GGA-PBEsol predicts that MgHgIn4S8 [F-43m] (+1.5% biaxial strain in the (110) plane) has a harmonic average of the effective mass of holes over crystal directions of 1.023 mₑ, a strain-induced change in total energy of 3.667 meV/atom and a mean in-plane stress σ∥ (positive = tensile) of 1.715 GPa. GGA-PBE predicts that a sheet of W2MoTe2SSe3 (+1.5% biaxial strain in its plane) (remark: doubtful) has a harmonic average of the effective mass of holes over crystal directions of 0.485 mₑ. GGA-PBE gives Sc5InN6 (scandium indium nitride) [P2/m] (biaxially strained by +1.6% in the (001) plane) a harmonic average of the effective mass of holes over crystal directions of 0.443 mₑ, a strain-induced change in total energy of 8.160 meV/atom and a mean in-plane stress σ∥ (positive = tensile) of 6.778 GPa. GGA-PBEsol predicts that Al3PAs2 [Imm2] has a harmonic average of the effective mass of holes over crystal directions of 0.273 mₑ. vdW-DF predicts that 24R-SiC [R3m] (+2% biaxial strain in the (0001) plane) has a harmonic average of the effective mass of holes over crystal directions of 0.538 mₑ. Measurements on SiC (6H, P63mc) find a hole mass of 1 m_e (p-type, Hall measurements). GGA-PBEsol gives Ge4SSe2Te [Cm] (remark: doubtful: the gap is so narrow that the bands may be inverted) a harmonic average of the effective mass of holes over crystal directions of 0.227 mₑ. GGA-PBEsol gives Mg3CdZn2S6 (magnesium cadmium zinc sulfide) [P3m1] (using the Mg3CdZn2Se6 cell parameters) a harmonic average of the effective mass of holes over crystal directions of 0.593 mₑ. GGA-PBE predicts that 8H-ZnS (biaxially strained by -2% in the (0001) plane) has a harmonic average of the effective mass of holes over crystal directions of 0.426 mₑ, a strain-induced change in total energy of 8.387 meV/atom and a mean in-plane stress σ∥ (positive = tensile) of -3.121 GPa. When unstrained ZnS (phase not stated) is measured, the hole mass is 0.58 m_e (300 K, zincblende and wurtzite not distinguished). GGA-PBEsol gives NaCrSe2 [R-3m] (+1.5% uniaxial strain along [1-100]) (remark: doubtful) a harmonic average of the effective mass of holes over crystal directions of 2.747 mₑ. GLLB-SC gives GeSiO4 [C2] (biaxially strained by +1.6% in the (001) plane) (remark: doubtful) a harmonic average of the effective mass of holes over crystal directions of 4.348 mₑ. r²SCAN gives LaScAl2O6 (lanthanum scandium aluminum oxide) [R32] a harmonic average of the effective mass of holes over crystal directions of 1.026 mₑ. GGA-PBE gives a 2D sheet of PtSe2 (platinum selenide) (remark: doubtful) a harmonic average of the effective mass of holes over crystal directions of 0.732 mₑ. GGA-PBEsol predicts that GaAlO3 (gallium aluminum oxide) [R32] has a harmonic average of the effective mass of holes over crystal directions of 1.484 mₑ. r²SCAN predicts that Cr2O3 (chromium oxide) [R-3c] (remark: doubtful) has a harmonic average of the effective mass of holes over crystal directions of 2.866 mₑ. r2SCAN+D3(BJ) predicts that InGa3S4 (indium gallium sulfide) [P3m1] has a harmonic average of the effective mass of holes over crystal directions of 0.410 mₑ. GGA-PBEsol predicts that AlInGa2O6 [P-3m1] has a harmonic average of the effective mass of holes over crystal directions of 1.638 mₑ, a polycrystalline shear modulus in the Voigt-Reuss-Hill approximation of 75.41 GPa, a VRH-averaged elastic modulus E of 200.8 GPa, a stiffness matrix element C11 of 295.9 GPa and a stiffness matrix element C12 of 191.6 GPa. GGA-PBEsol predicts that YGaN2 [P3m1] (remark: doubtful) has a harmonic average of the effective mass of holes over crystal directions of 1.644 mₑ. GGA-PBE gives Ag2ZrWS6 (silver zirconium tungsten sulfide) [R3] a harmonic average of the effective mass of holes over crystal directions of 0.811 mₑ. r²SCAN predicts that Ag2S (silver sulfide) [Pn-3m] has a harmonic average of the effective mass of holes over crystal directions of 0.632 mₑ. Measurements on Ag2S (α, monoclinic, P21/c) find a hole mass of 7.8 m_e (density-of-states). GGA-PBE gives Cs2BiPO4 [C2] (remark: doubtful) a harmonic average of the effective mass of holes over crystal directions of 3.522 mₑ. RPBE predicts that hexagonal WO3 [P6/mmm] (+1% uniaxial strain parallel to [1-100]) (remark: doubtful) has a harmonic average of the effective mass of holes over crystal directions of 1.833 mₑ. GGA-PBEsol gives Ga2B3N4As [Imm2] (remark: doubtful) a harmonic average of the effective mass of holes over crystal directions of 0.315 mₑ. GGA-PBEsol predicts that ScIn3O6 (scandium indium oxide) [R32] (R32 site ordering, fraction of unlike pairs = 50%) (remark: doubtful) has a harmonic average of the effective mass of holes over crystal directions of 2.218 mₑ. r2SCAN+D4 gives CuAu-ordered GaAlAs2 [P-4m2] a harmonic average of the effective mass of holes over crystal directions of 0.202 mₑ. GGA-PBEsol gives Be2GaN2Cl [P-6m2] (using the Be2LuN2Cl cell parameters) (remark: doubtful) a harmonic average of the effective mass of holes over crystal directions of 0.865 mₑ. mBJ predicts that Pb2ZrSnO6 (lead zirconium tin oxide) [Pmm2] (-1.5% uniaxial strain parallel to [100]) has a harmonic average of the effective mass of holes over crystal directions of 0.946 mₑ. GGA-PBEsol predicts that Cd5Se2Te3 [I-4m2] (at 3 GPa) has a harmonic average of the effective mass of holes over crystal directions of 0.167 mₑ. LDA gives GeInSb3S7 [P3m1] (using the GeBiSb3S7 cell parameters) a harmonic average of the effective mass of holes over crystal directions of 1.475 mₑ. r²SCAN predicts that InGaAlN3 [P3m1] (remark: doubtful) has a harmonic average of the effective mass of holes over crystal directions of 0.461 mₑ. GGA-PBE gives baddeleyite-type HfO2 (biaxially strained by -1.2% in the (001) plane) (remark: doubtful) a harmonic average of the effective mass of holes over crystal directions of 2.682 mₑ. GGA-PBEsol gives Sc2InGaO6 (scandium indium gallium oxide) [R3] (biaxially strained by -2.25% in the (0001) plane) (remark: doubtful) a harmonic average of the effective mass of holes over crystal directions of 3.709 mₑ and a strain-induced change in total energy of 14.16 meV/atom. GGA-PBE predicts that geikielite (MgTiO3) (biaxially strained by +1% in the (0001) plane) (remark: doubtful) has a harmonic average of the effective mass of holes over crystal directions of 2.232 mₑ.